With PBEsol ΔSCF on r2SCAN+rVV10 geometries, we obtain for a Br atom (in Br3Si; bonded to Si; one of 3 alike) of reacted SiBr4 (split into Br3Si (on O) and Br (on Hf)) on amorphous HfO2 surface at a coverage of 6.7 OH per nm² (at a coverage of 0.84/nm²) (remark: its lab check passed, but had no case like this; one small patch, and a learned potential made the glass; other products may be lower) a Br 3d5/2 BE (vs. E_vac of the adsorbate-free surface, one-point calibration to experiment) of 74.48 eV.